Calculated properties

Formula; Symmetry; Case; Functional; Remark; Result
bare Al(111); -; "B atom (in B2H5; bonded to 4 H and B) of the adsorbed product of the step B2H6 → H* + B2H5* (B2H6 dissociates at its B-H bond), coverage 0.91 per nm²"; r2SCAN ΔSCF on r2SCAN+rVV10 geometries; "its lab check passed, but had no case like this; the product may have lower forms"; B 1s binding energy (referenced to the Fermi level, calibrated to one measured line) 189.51 eV
short-circuited TiN(111)/Pca2_1-Hf₀.₅Zr₀.₅O₂(001)/TiN(111) heterostructure with each electrode terminated by its Ti plane; -; 8 cation planes thick, ordered alloy, rock-salt TiN strained to fit the film, abrupt single-domain model, polarization counted from cubic fluorite, with 1/2 O added and 1/2 H added for each outermost cation at its top interface, polarized toward the top interface; RPBE on r2SCAN+rVV10 geometries; not checked against measurements; internal electric field along the film normal (positive along the polarization) 0.5 MV/cm
B_C–H complex near the interface between SiO₂ and the polar faces of 4H-SiC; -; 4H-SiC(0001) Si-face/SiO₂, interface no. 1, 1.3 Å on the semiconductor side; r²SCAN; "one site in one model; its depth differs with its charge; this method missed its lab check"; "equilibrium O-H bond length, charge state 0 1.007 angstrom; harmonic O-H stretch frequency at charge 0 2922 cm-1; anharmonic O-H stretch wavenumber, charge state 0 2460 cm-1; O-D stretch frequency in the harmonic approximation, charge state 0 2128 cm-1; anharmonic O-D stretch wavenumber at charge state 0 1893 cm-1"
tantalum monophosphide; I4₁md; suspended (001)-oriented film, 1.14 nm in thickness,, asymmetric slab of 8 atomic layers, ordered Cl adlayer (9 atoms/nm²) on the Ta-terminated top surface, 300 K, transport along the lower-conductivity in-plane <100> direction; RPBE on rescaled r2SCAN geometries; "not checked against measurements; for the clean film: functionals differ widely on its moments"; G_bal/G_bal,clean along the same crystal direction 0.574
4H-carborundum; P6₃mc; Ag replacing Si (Ag_Si), 4H polytype, charge -1, spin 1, on the hexagonal site of Si, about C3v symmetry, nucleus: C with 3 Si at 1.80 to 1.81 Å and 1 Ag at 2.13 Å, 3.53 Å from the atom with the most spin; DD-PBE0 on HSE06 geometries; -; "isotropic HFCC for ¹³C -3.32 MHz; ¹³C anisotropic hyperfine parameter b (A∥ = a + 2b) -0.72 MHz; spin density integrated over the atom's Voronoi cell 0.023 electrons"
RuO2; P42/mnm; interstitial B, most stable site, B next to 4 O, B taken from α-rhombohedral B; r2SCAN+rVV10 on rescaled r2SCAN geometries; "not checked against measurements; run without spin, though r2SCAN would give the crystal moments"; energy of solution ΔE_sol (ZPE not included) -2.01 eV
H impurity at the fcc Ir Σ9 (221)[1-10] symmetric tilt GB; -; interstitial segregant, 2.25 atoms/nm² of boundary; r2SCAN + Landauer transport; "this method missed its lab check on pure metals' clean boundaries; may not be converged"; "impurity-induced excess boundary resistance (resistance × area) 0.024 fΩ m²; resistance-area product 0.659 fΩ m²; average electron reflection coefficient 56.4 %; ballistic Landauer conductance per unit area 0.8554 ×10¹⁵ S/m²"
adsorbed Y monomer on the clean (001) surface of beta-Mo₂N; -; -; r2SCAN+rVV10; "this method missed its lab check on barriers; the slab's magnetism may be an artefact"; adatom migration barrier for hopping in the most favorable direction 0.850 eV
the gas-phase protolysis Ru(OH)F4 + H2O → Ru(OH)2F3 + HF; -; -; transition-state theory with Eckart tunneling on ωB97M-V//ωB97X-D3(BJ); "this method missed its lab check on rates; needs a change of spin, so may be far slower; overstated, as the saddle lies below the reactants"; "log10 P_rxn per collision at 100 °C, quartet path, k∞ limit 0.0; log10 P_rxn per collision at 200 °C, quartet path, k∞ limit -0.2; log10 P_rxn per collision at 300 °C, quartet path, k∞ limit -0.7; log10 P_rxn per collision at 400 °C, quartet path, k∞ limit -1.3"
a single Sn adatom on Cu(100); -; -; transition-state theory on RPBE with r2SCAN+rVV10's prefactor; "the same calculation in r2SCAN+rVV10 missed its lab check on barriers; the prefactor is assumed, and may be tenfold off"; "exchange rate per path with a surface atom at 25 °C 2.9 s⁻¹; exchange rate per path with a surface atom at 100 °C 720 s⁻¹; exchange rate per path with a surface atom at 250 °C 380000 s⁻¹; exchange rate per path with a surface atom at 400 °C 1.3e+07 s⁻¹"
oxygen vacancy (V_O) close to the interface between amorphous ZrO₂ and amorphous SiO₂; -; at a depth of 2.7 Å in amorphous SiO₂ from interface 2, 2-fold coordinated by Si; TASK; "one site in one model; shallow levels aren't counted"; "stable charge state at the VBM of amorphous ZrO₂ 2 e; most stable charge state when E_F lies at the CBM of a-ZrO₂ 0.00 e"
reactant complex of the gas-phase abstraction Ni(dmap)2 + OH → Ni(CH3N(CH2)CH2CH(CH3)O)(dmap) + H2O; -; "doublet; dmap: 1-dimethylamino-2-propoxide"; ωB97M-V//ωB97X-D3(BJ); not checked against measurements; relative enthalpy at 298 K (vs. separated reactants) -136.7 kJ mol⁻¹
β-Si3N4; P63/m; As on Si's site, charge -3, As relaxed off the site, like an interstitial beside a vacancy, no free-carrier scattering, 1e20 defects/cm³; r2SCAN + T-matrix and Boltzmann transport; "this method missed its lab check on dopants that give free carriers; the defect's scattering is probably a little low; this method makes the pure crystal's conductivity far too high"; "in-plane (⊥ c) lattice thermal conductivity at 300 K 52.4 W/m·K; lattice contribution to the thermal conductivity in the c direction at 300 K 83.0 W/m·K"
amorphous In-Ga-Zn-O (In:Ga:Zn = 1:3:6); -; "O atom (bonded to 1 In, 1 Ga and 2 Zn; 3.80 Å from the defect) at an O vacancy with one H 2.9 Å away (charge -1; as H on metal; the missing O was bonded to 1 Ga and 2 Zn; the metals nearest to the vacant site are Ga at 1.5 Å, Zn at 1.7 Å, Zn at 1.8 Å, Zn at 2.7 Å and Ga at 3.3 Å)"; r²SCAN; "not checked against measurements; a learned potential made the glass; metals trap two of the electrons, and in HSE06 such forms are almost never as stable as charge +1; without the cell's charged background, about 0.2 eV higher per unit of positive charge; with the core hole its sign may differ"; "initial-state O 1s core-level binding energy shift relative to the O average in the defect-free film -0.11 eV; initial-state contribution to the O 1s binding energy shift, referenced to the same atom with no defect present -0.32 eV"
surface-hydroxylated m-HfO₂(-111) (2.3 OH_t and 2.3 OH_br per nm²); -; "O atom (bonded to H and C, and to Hf of the surface; donating 2 H bonds to O) of intact adsorbed 2,2,6,6-tetramethyl-3,5-heptanedione (enol), 0.57 nm⁻² coverage"; r2SCAN ΔSCF on r2SCAN+rVV10 geometries; "not checked against measurements; at best metastable, as a reacted form is lower"; "core-level O 1s binding-energy shift (relative to O bonded to H and C in gaseous Hthd) 0.63 eV; initial-state part of the O 1s shift (relative to O bonded to H and C in gaseous Hthd) 1.77 eV; final-state (screening) part of the O 1s shift (relative to O bonded to H and C in gaseous Hthd) -1.14 eV"
amorphous In-Ga oxide (In:Ga = 1:2); -; "O atom (bonded to 2 In and 1 Ga; 3.05 Å from the defect) at interstitial H (charge -1; as a hydroxyl; nearest metals Ga at 2.5 Å, Ga at 2.6 Å, In at 2.9 Å, In at 3.1 Å and Ga at 3.3 Å)"; LAK on r2SCAN geometries; "such values missed their lab check; a learned potential made the glass; it may ionize in a larger cell; metals trap two of the electrons, and in HSE06 such forms are almost never as stable as charge +1"; ¹⁷O quadrupole coupling C_Q (eQV_zz/h) -4.21 MHz
F⁻-induced Ti–O bond scission in the TiO₂ model cluster Ti(OH)F₂-OTi(OH)₃ in water; -; 3 additional explicit waters, etchant concentration 1 mol/L, via initial coordination of the entering group to the metal; ωB97M-V/C-PCM//B3LYP-D4; "this method missed its lab check; the metal has fewer neighbors than in many solids, so may react far more easily than its film; the metal may hold too few waters; ωB97M-V's barriers on metals are below measured ones; forms with a further bridge, which can be much lower, were left out"; "Gibbs free energy barrier at 25 °C (largest rise from the reactants or any preceding minimum) 53.1 kJ mol⁻¹; decadic logarithm of the Eyring–Polanyi rate per bond in s⁻¹ at 25 °C with etchant at 1 mol dm⁻³ 3.5"
SiH₃Cl* → SiH₃* + Cl* on Si-terminated NbSi₂(10-12) with 13.7 Si/nm² preadsorbed; -; surface cell area 1.53 nm²; harmonic transition-state theory on r2SCAN+rVV10//rev-vdW-DF2; "the same calculation in rev-vdW-DF2 missed its lab check on clean surfaces' barriers; the layer has a lower arrangement that the search missed"; "decadic logarithm of the forward rate coefficient in s⁻¹ at 200 °C 5.0; decadic logarithm of the forward rate coefficient in s⁻¹ at 300 °C 6.2; decadic logarithm of the forward rate coefficient in s⁻¹ at 400 °C 7.1; log₁₀ of the surface reaction probability per collision from the gas phase at 300 °C -5.6"
moly disilicide; I4/mmm; Fe replacing Si (Fe_Si); r²SCAN; -; "Bader charge on Fe 0.36 e; μ(Fe) 3.21 Bohr magnetons; trace of the relaxation volume tensor 2.1 Å3; shortest Fe-Si interatomic distance 2.55 angstrom; shortest Fe-Mo interatomic distance 2.65 angstrom"
amorphous In-Ga-Zn-O (In:Ga:Zn = 3:2:1); -; O atom (bonded to 2 Ga and 1 Zn at 1.83 to 1.96 Å), pristine, quenched model 5; HSE06 on r2SCAN geometries; "such values missed their lab check; a learned potential made the glass"; ¹⁷O quadrupole coupling C_Q (eQV_zz/h) 4.28 MHz
amorphous In-Ga-Zn-O (In:Ga:Zn = 1:1:4); -; O atom (bonded to 1 Ga and 3 Zn at 1.83 to 2.46 Å), pristine, quenched model 6; HSE06 on r2SCAN geometries; "such values missed their lab check; a learned potential made the glass"; ¹⁷O quadrupole coupling C_Q (eQV_zz/h) 4.41 MHz
OH-terminated α-cristobalite SiO₂(101) with 4.9 OH nm⁻² as single silanols; -; reaction O-H* + SnEt4 → O-SnEt3* + C2H6 (first ligand exchange), 1.63 nm² supercell; r2SCAN+rVV10; -; "ZPE correction to the activation energy relative to the adsorbed state -0.11 eV; ZPE(TS) − ZPE(separated reactants) -0.11 eV; ΔZPE_ads (pre-reaction state) 0.00 eV; change in zero-point energy from isolated reactants to isolated products -0.01 eV"
aqueous ionization of [Cd(C₂HO₄)(H₂O)₅]⁺ to [Cd(C₂O₄)(H₂O)₄] and H⁺ accompanied by H₂O loss; -; ligand, in any protonation state: oxalate; PBE0-D3(BJ)/SMD//B3LYP-D4 with no outer waters and a literature proton hydration energy; "the same calculation in ωB97M-V/SMD missed its lab check; the method's mean absolute error on like measurements is 4.1 log units"; acid ionization constant (pK_a) at 25 °C 1.9
Rh(111) (clean surface); -; O atom (bonded to N) of intact adsorbed Co(CO)3(NO), 1.01 nm⁻² coverage; RPBE ΔSCF on r2SCAN+rVV10 geometries; "not checked against measurements; at best metastable, as a reacted form is lower; a charge-transfer final state, so the main line may lie higher"; O 1s binding energy shift relative to O bonded to N in gas-phase Co(CO)₃(NO) (work function of the adsorbate-free surface added) -2.44 eV
a-GaZnO (Ga:Zn = 5:1); -; "Ga atom (bonded to 4 O; 3.48 Å from the defect) at an O vacancy with one H 3.9 Å away (charge +1; as H on metal; the missing O was bonded to 3 Ga; the metals nearest to the vacant site are Ga at 1.8 Å, Ga at 2.1 Å, Ga at 2.4 Å, Ga at 2.9 Å and Ga at 3.2 Å)"; HSE06 on r2SCAN geometries; "such values missed their lab check; a learned potential made the glass"; ⁷¹Ga quadrupolar coupling constant C_Q 13.0 MHz
(0001)-oriented AlN with three-quarters of a monolayer of fluorine atoms, referenced to the topmost aluminum layer; -; "surface F atom (bonded to Al, and to Al of the adsorbate; 0.1 Å below the adsorbate-free surface's top heavy atom) beside intact adsorbed AlMe3, 1.00 nm⁻² coverage"; r2SCAN+rVV10; "the slab has an unscreened polarization field; a bond of the surface opens"; "fluorine–aluminum bond length 1.76 angstrom; F(surface)-Al(adsorbate) bond distance 1.79 angstrom"
Ga₂O₃ (amorphous); -; "O atom (bonded to 3 Ga; 3.17 Å from the defect) at an O vacancy (charge +2; the missing O was bonded to 4 Ga; nearest metals Ga at 2.0 Å, Ga at 2.1 Å, Ga at 2.5 Å, Ga at 2.7 Å and Ga at 3.1 Å)"; HSE06 on r2SCAN geometries; "such values missed their lab check; a learned potential made the glass"; ¹⁷O quadrupole coupling C_Q (eQV_zz/h) 5.39 MHz
a-InZnO (In:Zn = 2:1); -; "O atom (bonded to 2 In and 2 Zn; 3.35 Å from the defect) at interstitial H (charge -1; as H on metal; nearest metals Zn at 1.7 Å, In at 2.1 Å, In at 3.0 Å, Zn at 3.3 Å and In at 3.9 Å)"; LAK on r2SCAN geometries; "such values missed their lab check; a learned potential made the glass; usually not the lowest form at this charge"; ¹⁷O quadrupole coupling C_Q (eQV_zz/h) 2.56 MHz
a-GaZnO (Ga:Zn = 1:2); -; hydroxyl's O at interstitial H (charge +1); r2SCAN with half a core hole; "such values missed their lab check; a learned potential made the glass; most sites include a lasting rearrangement of the glass"; "mean O K-edge absorption centroid energy of the 7 O atoms bonded to 1 Ga and 1 Zn (window 528–548 eV, broadening 1 eV, energy scale calibrated to the measured peak of ZnO) 540.25 eV; mean O K-edge absorption centroid energy of the 6 O atoms bonded to 1 Ga and 2 Zn (window 528–548 eV, broadening 1 eV, energy scale calibrated to the measured peak of ZnO) 540.35 eV; spectral center of mass of the oxygen K-edge XAS within 528–548 eV, after 1 eV broadening and alignment to the measured ZnO peak, mean over the 3 oxygen sites 2-fold coordinated by zinc 540.26 eV; spectral center of mass of the oxygen K-edge XAS within 528–548 eV, after 1 eV broadening and alignment to the measured ZnO peak, mean over the 9 oxygen sites 3-fold coordinated by zinc 540.10 eV; O K-edge XAS onset shift vs. the same atom without the defect (mean of 27 sites) 1.97 eV; lowest value over 27 sites of the oxygen K-edge X-ray absorption onset shift, referenced to the same atom without the defect 1.21 eV"
Si(100)-(2×1), with one OH and one H on each dimer, and every OH on the same side of the row; -; "Cl atom (bonded to Al; one of 2 alike) of intact adsorbed AlMeCl2, coverage 0.85 per nm²"; PBEsol ΔSCF on r2SCAN+rVV10 geometries; "its lab check passed, but had no case like this; the surface is metastable, as it has a lower form"; Cl 2p3/2 binding energy (referenced to the vacuum level of the adsorbate-free surface, calibrated to one measured line) 203.27 eV
Mo(110) (clean); -; "band of the bend of SiH bonded to three Mo (the lower in wavenumber of 2 such; one mode per cell) at the reacting site after the step SiH3(NiPr2) → SiH3* + NiPr2*, cell area 1.1 nm²"; rev-vdW-DF2; "such values missed their lab check in r2SCAN+rVV10; the product may have lower forms"; harmonic vibrational frequency 473 cm-1
Ge-substituted 2H-WSe₂ (P63/mmc, 2.08% of Se replaced, N_Ge = 6.7×10²⁰ cm⁻³); -; layered bulk, periodic dopants (q = 0), undoped r2SCAN+rVV10 cell, w/o SOC; r2SCAN on r2SCAN+rVV10 geometries; not checked against measurements; "doping-induced conduction band edge shift (aligned at the host cores) 0.017 eV; band-unfolding weight of the CBM state 97 %; Ge contribution to the conduction band minimum 0.2 %"